DFT-PBEsol gives Hg2TeS in P1 (+3.6% uniaxial strain along [100]) an energy relative to the unstrained cell of 2.140 meV/atom and a uniaxial stress, positive in tension of 0.698 GPa.

MACE-MPA-0 (machine-learned potential) predicts that ScTe in P63/mmc (+0.75% biaxial strain in the (10-10) plane) has an energy relative to the unstrained cell of 0.852 meV/atom and a mean in-plane stress, positive in tension of 0.711 GPa.

MACE-MPA-0 (machine-learned potential) predicts that Co3Ni3Ge2Si4 in Pm (+1.12% shear strain between [100] and [010]) has an energy relative to the unstrained cell of 0.434 meV/atom and a shear stress of 1.034 GPa.

PET-MAD-S 1.6 (machine-learned potential) predicts that Pb in Im-3m, no. 229 (uniaxial strain ε = -0.5% along [001]) has an energy relative to the unstrained cell of -0.004 meV/atom and a uniaxial stress, positive in tension of 0.028 GPa.